When an In atom (bonded to 6 O; 2.77 Å from the defect) at interstitial H (charge -1; as a hydroxyl; nearest metals Zn at 2.4 Å, Zn at 2.5 Å, Zn at 2.6 Å, In at 2.8 Å and Zn at 3.1 Å) in amorphous mixed oxide of indium, gallium and zinc in the atomic proportions 1:1:2 is calculated with DFT-r2SCAN (remark: such values missed their lab check, which had only other elements; a learned potential made the glass; it may ionize in a larger cell; metals trap two of the electrons, and in HSE06 such forms are almost never as stable as charge +1), the quadrupole coupling C_Q of ¹¹⁵In is 313 MHz and the field-gradient asymmetry η is 0.50.
We ran DFT-r2SCAN on an In atom (bonded to 5 O; 3.73 Å from the defect) at an O vacancy holding one H (charge +1; as H on metal; the missing O was bonded to 2 Ga and 1 Zn; nearest metals Ga at 1.7 Å, Ga at 1.8 Å, Zn at 3.4 Å, Ga at 3.9 Å and In at 3.9 Å) in amorphous InGaZnO4 of low density (5.24 g/cm³) (remark: such values missed their lab check, which had only other elements; a learned potential made the glass) and found that its quadrupole coupling C_Q of ¹¹⁵In is 124 MHz and its field-gradient asymmetry η is 0.09.
We ran DFT-r2SCAN on an In atom (bonded to 5 O; 3.08 Å from the defect) at interstitial H (charge -1; as a hydroxyl; nearest metals Ga at 2.4 Å, In at 2.8 Å, In at 3.0 Å, In at 3.1 Å and In at 3.1 Å) in amorphous mixed oxide of indium, gallium and zinc in the atomic proportions 10:1:1 (remark: such values missed their lab check, which had only other elements; a learned potential made the glass; metals trap two of the electrons, and in HSE06 such forms are almost never as stable as charge +1; includes a lasting rearrangement of the glass) and found that its quadrupole coupling C_Q of ¹¹⁵In is 139 MHz and its field-gradient asymmetry η is 0.60.
We ran DFT-r2SCAN on an In atom (bonded to 5 O at 2.05 to 2.25 Å) in amorphous mixed oxide of indium, gallium and zinc in the atomic proportions 2:2:1 (quenched, defect-free, sample ID 8) (remark: such values missed their lab check, which had only other elements; a learned potential made the glass; the sign means little, as η is near 1) and found that its quadrupole coupling C_Q of ¹¹⁵In is 215 MHz and its field-gradient asymmetry η is 0.93.
We ran DFT-r2SCAN on an In atom (bonded to 6 O; 3.25 Å from the defect) at interstitial H (charge +1; as a hydroxyl; nearest metals In at 2.6 Å, In at 2.6 Å, In at 2.9 Å, In at 3.0 Å and In at 3.2 Å) in amorphous In2O3 (remark: such values missed their lab check, which had only other elements; a learned potential made the glass) and found that its quadrupole coupling C_Q of ¹¹⁵In is 258 MHz and its field-gradient asymmetry η is 0.83.
We ran LAK on r2SCAN geometries on an In atom (bonded to 5 O; 3.49 Å from the defect) at an O vacancy (charge 0; the missing O was bonded to 1 In and 2 Ga; nearest metals Ga at 1.6 Å, Ga at 1.9 Å, In at 2.0 Å, Ga at 3.2 Å and In at 3.2 Å) in amorphous In-Ga oxide (In:Ga = 3:1) (remark: such values missed their lab check, which had only other elements; a learned potential made the glass) and found that its quadrupole coupling C_Q of ¹¹⁵In is 241 MHz.
We ran r2SCAN with semicore states on an In atom (bonded to 6 O at 2.09 to 2.45 Å) in amorphous mixed oxide of indium, gallium and zinc in the atomic proportions 2:1:1 (quenched, defect-free, sample ID 4) (remark: such values missed their lab check, which had only other elements; a learned potential made the glass) and found that its quadrupole coupling C_Q of ¹¹⁵In is -163 MHz.
When an In atom (neighbours O at 2.08, 2.15, 2.19, 2.21, 2.24 and 2.39 Å; nearest metal In at 3.18 Å; 3.15 Å from the defect) at interstitial H (charge +1; as a hydroxyl; nearest metals Ga at 2.3 Å, Ga at 2.3 Å, Ga at 2.5 Å, Ga at 2.9 Å and In at 3.2 Å) in amorphous indium-gallium oxide (1:1 In:Ga) is calculated with HSE06 on r2SCAN geometries (remark: such values missed their lab check, which had only other elements; a learned potential made the glass), the quadrupole coupling C_Q of ¹¹⁵In is 281 MHz and the field-gradient asymmetry η is 0.48.